DFT results

BaMn2O4 (space group #11) by HSE06 → calculated minimum direct energy gap 3.17 eV
Pd4Cu5Al (space group #2) by r²SCAN+rVV10 → elongation of the equilibrium morphology 1, flatness of the equilibrium crystal habit 1.014, Wulff area ratio A_{hkl}/A_total for the dominant form 16 %, surface energy weighted by Wulff facet area fractions 1.95 J/m^2, E_form (5 nm NP) -0.104 eV per atom, equilibrium morphology sphericity 0.94
Zr2CrFe3 (space group Amm2) by r2SCAN → max. atomic moment 2.61 μB, volume magnetization μ0M 0.69 T, modulus of the electron spin polarization P(EF) 18 %, magnetic energy difference ΔE = E_other − EFM (lowest-energy other order) -44 meV per magnetic atom
C4N6 (space group #64) by HSE06 → calculated minimum direct energy gap 3.00 eV
CrVS3 (space group P21/m) by r2SCAN → average volume per atom 17.4 Å³ per atom
L11 PtCu by r2SCAN → calculated band gap 0.00 eV
Ca2Cu2Ag (space group Cmmm), (041) surface by r2SCAN → vacuum work function 3.01 eV
Y3C(0 1 5) slab (space group #71) by r²SCAN+D4 → surface energy γ 1.06 J/m^2